Simulation summary

formula	symmetry	system	method	remark	result
elementary step Mo(NH3)P(PF3)3* → MoP(PF3)3* + NH3* on the Mo/N termination of β-Mo2N(001)	-	-	harmonic transition-state theory on r²SCAN+rVV10//rev-vdW-DF2	the same calculation in rev-vdW-DF2 missed its lab check on barriers; the program warned about an electronic state	log10 of the backward rate constant in s⁻¹ (300 °C, per site at unit coverages) 2.3
α-aluminium oxide	No. 167	gallium incorporated on the aluminum sublattice adjacent to zirconium incorporated on the aluminum sublattice, charge 0, spin 1/2, about C1 symmetry, nucleus: Zr with 6 O at 2.00 to 2.19 Å, part of the defect and with the most spin	DD-PBE0 on HSE06 geometries	not checked against measurements; this charge is never the stable one	quadrupole coupling eQVzz/h of ⁹¹Zr -48.0 MHz
Si–O bond cleavage in SiF3-OSi(OH)3 (a cluster model of SiO2) by F⁻ in aqueous solution	-	2 further explicit waters, etchant at 1 mol/L, associative path	ωB97M-V/C-PCM//B3LYP-D4	this method missed its lab check	Gibbs energy of the product complex relative to the separated reactants (25 °C) -49.7 kJ/mol
amorphous In-Ga oxide (In:Ga = 2:1)	-	In atom (bonded to 6 O at 2.07 to 2.30 Å), defect-free, quenched sample 6	DFT-r2SCAN	such values missed their lab check, which had only other elements; a learned potential made the glass	quadrupole coupling C_Q of ¹¹⁵In -237 MHz; field-gradient asymmetry η 0.81
the reaction MoO2Br2* → MoO2Br* + Br* on Si-terminated tetragonal MoSi2(112) precovered with 6.5 Br per nm²	-	1.24 nm² cell	harmonic transition-state theory on rev-vdW-DF2	this method missed its lab check on clean surfaces' barriers; the surface itself rearranges; it may split as it lands; the layer has a lower arrangement that the search missed; no saddle, and the path may rise further; may be too fast, as any rise to the separated fragments isn't counted	log10 of the forward rate constant in s⁻¹ (200 °C) 3.8; log10 of the forward rate constant in s⁻¹ (300 °C) 5.3; log10 of the forward rate constant in s⁻¹ (400 °C) 6.4
bare Ru(0001)	-	C atom (in C9H15Pt; bonded to H, 2 C and Pt, and to Ru of the surface; C-C 1.46 to 1.48 Å, C-Pt 2.41 Å, C-surface Ru 2.32 Å; one of 2 alike) of the adsorbed product of the step Pt(MeCp)Me3 → C9H15Pt* + H* (Pt(MeCp)Me3 dissociates at a C-H bond of the ring's methyl), coverage 0.99 per nm²	r²SCAN ΔSCF on r²SCAN+rVV10 geometries	not checked against measurements; the product may have lower forms	core-level C 1s binding-energy shift (relative to C bonded to H, 2 C and Pt in gaseous Pt(MeCp)Me3, C-C 1.43 Å, C-Pt 2.33 Å, after adding the adsorbate-free surface's work function) 0.05 eV; initial-state part of the C 1s shift (relative to C bonded to H, 2 C and Pt in gaseous Pt(MeCp)Me3, C-C 1.43 Å, C-Pt 2.33 Å, after adding the adsorbate-free surface's work function) 2.43 eV; final-state (screening) part of the C 1s shift (relative to C bonded to H, 2 C and Pt in gaseous Pt(MeCp)Me3, C-C 1.43 Å, C-Pt 2.33 Å, after adding the adsorbate-free surface's work function) -2.38 eV
additional ruthenium atom in an amorphous SiBCN matrix containing 8% hydrogen	-	charge +1, mean over cells	DFT-r2SCAN	not checked against measurements; the glass is a bond-switching model; the guest binds to a flaw of the glass in some cells; a lower path may be missing; charge or spin leaves the guest in some cells; an electronic state is unsure	barrier to migrate 10 Å from its lowest site 2.35 eV
amorphous SiO2 layer between (0001)-oriented ruthenium electrodes with an additional 1.1 oxygen atoms per square nanometre	-	Ru atom (bonded to 1 O at 1.93 Å and 9 Ru at 2.55 to 2.77 Å; bonded to the added O; 4.1 Å into the electrode from the electrode's other outer plane) at interstitial O (3.5 Å into the electrode from the electrode's outer plane) in a stack	r²SCAN ΔSCF	atoms' shifts narrowly missed their lab check; one small model of the interface	difference of the Ru 3d binding energy from that of gaseous RuO4 (the solid's counted from the Fermi level, and the gas's from the vacuum level) -14.93 eV; core-level Ru 3d binding-energy shift (relative to the mean line inside the electrode without the defect) 0.19 eV
non-crystalline In-Ga oxide of metal composition In:Ga = 1:1	-	Ga atom (bonded to 5 O; 2.64 Å from the defect) at an O vacancy (charge 0; the missing O was bonded to 2 In and 2 Ga; nearest metals Ga at 1.3 Å, In at 1.9 Å, In at 2.2 Å, Ga at 2.6 Å and Ga at 3.6 Å)	LAK on r²SCAN geometries	such values missed their lab check; a learned potential made the glass	quadrupole coupling C_Q of ⁷¹Ga 22.8 MHz
water-solvated [LaCl2(OH)(H2O)4] complex	-	distorted pentagonal bipyramidal, singlet	ωB97M-V/SMD//B3LYP-D4 with no outer waters	-	HOMO energy -9.855 eV; LUMO energy (may be a diffuse state) 0.386 eV; continuum solvation energy -224.6 kJ/mol; dipole moment 12.70 D
non-crystalline In–Ga–Zn oxide with [In]:[Ga]:[Zn] = 1:3:6	-	O atom (bonded to 3 Ga; 3.98 Å from the defect) at an O vacancy holding two H (charge +2; as one H on metal and a hydroxyl; the missing O was bonded to 4 Zn; nearest metals Zn at 1.8 Å, Zn at 2.1 Å, Zn at 2.7 Å, Zn at 2.9 Å and Ga at 3.5 Å)	DFT-r2SCAN	not checked against measurements; a learned potential made the glass; without the cell's charged background, about 0.2 eV higher per unit of positive charge; with the core hole its sign may differ	initial-state O 1s binding-energy shift (relative to its element's mean in the defect-free film) 0.74 eV; initial-state O 1s binding-energy shift (relative to the same atom without the defect) 0.36 eV
Ge(111), with one F on each top Ge atom	-	etch step (*Ge)3GeF + NH3(g) → (*Ge)3Ge(NH2) + HF(g) (NH3 replacing F), 1.25 nm² cell	transition-state theory on rev-vdW-DF2//r²SCAN+rVV10	r2SCAN+rVV10 missed its lab check on barriers; the products lie above the transition state; the saddle may be that of another motion	log10 of the rate of crossing the barrier in s⁻¹ (from the gas at 1 Torr, per free site, 250 °C) 3.7; log10 of the rate of crossing the barrier in s⁻¹ (from the gas at 1 Torr, per free site, 600 °C) 2.9; log10 of the rate constant of crossing the barrier in s⁻¹ (from an intermediate, 25 °C) 3.7; log10 of the rate constant of crossing the barrier in s⁻¹ (from an intermediate, 250 °C) 7.6; log10 of the rate constant of crossing the barrier in s⁻¹ (from an intermediate, 600 °C) 9.7